DFT results

At the DFT-r2SCAN level, P on Ge's site next to a vacancy of Si in zinc-blende SiGe (F-43m) (an ordered alloy, charge -1, C3v symmetry) (remark: the ground state's spin is unsure; another spin is lower in r2SCAN) shows a mean distance from P to 3 Si neighbours (for the defect's P, 64-site cell, one k-point) of 2.305 Å and a net spin moment of 2 μB.

At the PBEsol at r²SCAN's lattice level, P on C's site next to vanadium (V, which isn't a vacancy) on Si's site in 4H-SiC (P63mc) (4H polytype, charge 0, C3v symmetry) shows a mean distance from P to 3 Si neighbours (for the defect's P) of 2.165 Å.